Computed values

With PBE, we obtain for a free-standing 2D crystal of indium gallium telluride InGaTe2 (remark: doubtful) a conduction band minimum below the vacuum level of 4.12 eV.
With HSE06@PBE, we obtain for a free-standing 2D crystal of gallium monoselenide (GaSe) a conduction band minimum below the vacuum level of 3.71 eV.
With HSE06@PBE, we obtain for a sheet of GeSe a conduction band minimum below the vacuum level of 3.14 eV.
Calculations on a free-standing 2D crystal of indium gallium selenide In5GaSe6 (under an in-plane biaxial strain of +1.2%) with rVV10 yield a conduction band minimum below the vacuum level of 4.84 eV.